According to HSE, a C atom (bonded to 1 C at 1.64 Å and 3 Si at 1.92 to 1.94 Å; 2.1 Å from the defect's centre; 1.3 Å into the 4H-SiC from the interface at the Si face (0001) of 4H-SiC) at a C dangling bond (backed by three C, a C on a Si site of the top layer) with added Cl (charge 0; at the interface at the Si face (0001) of 4H-SiC) in a stack of 4H-SiC with SiO2 films on its polar faces (model 4) (remark: one small model of the interface) has an IAO-derived net atomic charge q(C) in the ground state of -0.80 e.